A Ga atom (bonded to 5 O at 1.91 to 1.98 Å) in In-Ga-O in the amorphous phase (In:Ga at. ratio 1:5) (defect-free, quenched sample 5) was studied in HSE06 on r2SCAN geometries (remark: such values missed their lab check; a learned potential made the glass), where its gallium-71 quadrupolar coupling C_Q equals 16.9 MHz.
Within r²SCAN, a Ga atom (bonded to 4 O; to 5 O without the defect; 2.29 Å from the defect) at an O vacancy holding one H (charge +1; as H on metal; the missing O was bonded to 3 Ga; nearest metals Ga at 1.7 Å, Ga at 1.9 Å, Ga at 2.3 Å, Ga at 3.0 Å and Ga at 3.7 Å) in non-crystalline Ga2O3 (remark: such values missed their lab check; a learned potential made the glass) is found to have a gallium-71 quadrupolar coupling C_Q of 11.6 MHz and an EFG asymmetry parameter η of 0.65.
Within LAK on r2SCAN geometries, a Ga atom (bonded to 5 O; 3.14 Å from the defect) at interstitial H (charge -1; as H on metal; nearest metals Zn at 1.8 Å, In at 1.9 Å, Ga at 2.9 Å, Zn at 2.9 Å and In at 3.1 Å) in In-Ga-Zn oxide (amorphous, 1:4:1 metal atomic ratio) (remark: such values missed their lab check; a learned potential made the glass; usually not the lowest form at this charge) is found to have a gallium-71 quadrupolar coupling C_Q of 13.0 MHz.
A Ga atom (bonded to 4 O; to 5 O without the defect; 3.04 Å from the defect) at interstitial H (charge +1; as a hydroxyl; nearest metals Ga at 2.4 Å, Ga at 2.5 Å, Ga at 2.9 Å, Ga at 3.0 Å and Ga at 3.0 Å) in amorphous Ga-Zn oxide (Ga:Zn = 5:1) was studied in r²SCAN (remark: such values missed their lab check; a learned potential made the glass), where its gallium-71 quadrupolar coupling C_Q equals -23.6 MHz and its EFG asymmetry parameter η equals 0.57.
A Ga atom (bonded to 4 O at 1.79 to 1.89 Å) in In-Ga-O in the amorphous phase (In:Ga at. ratio 1:2) (defect-free, quenched sample 3) was studied in r²SCAN (remark: such values missed their lab check; a learned potential made the glass), where its gallium-71 quadrupolar coupling C_Q equals -16.6 MHz and its EFG asymmetry parameter η equals 0.35.
Within HSE06 on r2SCAN geometries, a Ga atom (bonded to 4 O at 1.79 to 1.95 Å) in In-Ga-Zn oxide (amorphous, 2:3:1 metal atomic ratio) (defect-free, quenched sample 4) (remark: such values missed their lab check; a learned potential made the glass) is found to have a gallium-71 quadrupolar coupling C_Q of -18.8 MHz.
Within HSE06 on r2SCAN geometries, a Ga atom (bonded to 4 O; 3.10 Å from the defect) at an O vacancy holding two H (charge +2; as one H on metal and a hydroxyl; the missing O was bonded to 2 Ga and 1 Zn; nearest metals Ga at 1.7 Å, Zn at 2.0 Å, Ga at 2.5 Å, Zn at 2.9 Å and Ga at 3.1 Å) in Ga-Zn-O in the amorphous phase (Ga:Zn at. ratio 2:1) (remark: such values missed their lab check; a learned potential made the glass; includes a lasting rearrangement of the glass) is found to have a gallium-71 quadrupolar coupling C_Q of 11.4 MHz.
Within HSE06 on r2SCAN geometries, a Ga atom (bonded to 5 O; to 4 O without the defect; 3.96 Å from the defect) at an O vacancy holding two H (charge 0; as two H on metals; the missing O was bonded to 1 In, 1 Ga and 1 Zn; nearest metals Ga at 1.7 Å, Zn at 2.0 Å, In at 2.6 Å, Zn at 3.0 Å and In at 3.6 Å) in amorphous InGaZnO4 of low density (5.24 g/cm³) (remark: such values missed their lab check; a learned potential made the glass; includes a lasting rearrangement of the glass; the sign means little, as η is near 1) is found to have a gallium-71 quadrupolar coupling C_Q of -23.8 MHz.
Within HSE06 on r2SCAN geometries, a Ga atom (bonded to 4 O; to 5 O without the defect; 3.35 Å from the defect) at interstitial H (charge -1; as H on metal; nearest metals In at 1.8 Å, In at 2.1 Å, In at 3.1 Å, Ga at 3.3 Å and Ga at 3.3 Å) in In-Ga-O in the amorphous phase (In:Ga at. ratio 1:1) (remark: such values missed their lab check; a learned potential made the glass; usually not the lowest form at this charge; includes a lasting rearrangement of the glass) is found to have a gallium-71 quadrupolar coupling C_Q of -15.7 MHz.
Within LAK on r2SCAN geometries, a Ga atom (neighbours O at 1.83, 1.86 and 1.91 Å; H at 1.60 Å; nearest metal In at 2.94 Å; 1.6 Å from the defect) at an O vacancy with one H 2.0 Å away (charge -1; as H on metal; the missing O was bonded to 3 In and 1 Ga; the metals nearest to the vacant site are Ga at 1.8 Å, In at 1.8 Å, In at 2.2 Å, In at 2.4 Å and Ga at 3.8 Å) in In-Ga-Zn oxide (amorphous, 3:2:1 metal atomic ratio) (remark: such values missed their lab check; a learned potential made the glass; it may ionize in a larger cell; metals trap two of the electrons, and in HSE06 such forms are almost never as stable as charge +1) is found to have a gallium-71 quadrupolar coupling C_Q of -19.8 MHz and an EFG asymmetry parameter η of 0.71.
Within r²SCAN, a Ga atom (bonded to 4 O; 3.87 Å from the defect) at interstitial H (charge -1; as H on metal; nearest metals Zn at 1.7 Å, Ga at 1.7 Å, Zn at 2.5 Å, Zn at 2.9 Å and Zn at 3.1 Å) in amorphous In-Ga-Zn oxide (In:Ga:Zn = 1:3:6) (remark: such values missed their lab check; a learned potential made the glass; usually not the lowest form at this charge) is found to have a gallium-71 quadrupolar coupling C_Q of -17.9 MHz and an EFG asymmetry parameter η of 0.70.
Within r²SCAN, a Ga atom (bonded to 4 O at 1.83 to 1.87 Å) (the higher in coupling of 2 such) in amorphous Ga-Zn oxide (Ga:Zn = 1:1) (defect-free, quenched sample 7) (remark: such values missed their lab check; a learned potential made the glass) is found to have a gallium-71 quadrupolar coupling C_Q of 18.2 MHz and an EFG asymmetry parameter η of 0.51.